Simulation summary

ωB97M-V/SMD//B3LYP-D4 run on first transition state for In–P bond cleavage in InCl2(H2O)-PH2 (InP cluster model) by HF in water, 3 further explicit waters, etchant at 1 mol/L, a path on which the metal first binds the new group; at this point: H transfer finished: bond order (Wiberg) of the In–P linkage to the departing fragment = 0.66, IAO partial charge of the central In = 1.18 e, IAO-derived partial atomic charge on the P being displaced = -0.01 e
ωB97M-V/SMD//B3LYP-D4 run on second transition structure for H2O2 oxidation of the In-P bond in water, In(OH)2(H2O)-PH2 cluster representing InP, 4 further explicit waters, etchant at 1 mol/L, multistep oxidation; at this point: 2 H transfers finished: bond order (Wiberg) of the In–P linkage to the departing fragment = 0.54, IAO partial charge of the central In = 1.40 e, IAO-derived partial atomic charge on the P being displaced = 0.76 e